H-covered Ge(111), reaction Si2H6(g) + H* → SiH3* + SiH4(g) (exchange with a surface group; the molecule's Si atom gives one of its own H atoms to the leaving group, and takes the surface's) at a surface Ge atom, 1.25 nm² cell | r2SCAN+rVV10 | Si-Ge internuclear distance across the new bond in the optimized product structure 2.38 Å | Si-H internuclear distance across the new bond in the optimized product structure 1.49 Å
otherwise H-covered Si(001)-2×1, reaction SiCl3* + H* → SiCl2* + HCl(g) (elimination from an adsorbed fragment; the group's Cl leaves with the other site's H, and its Si atom bonds to that site) at neighbouring atoms of two dimers in one row (Ge-SiCl3 and Ge-H), 2.36 nm² cell | r2SCAN+rVV10 | Si-Ge internuclear distance across the new bond in the optimized product structure 2.45 Å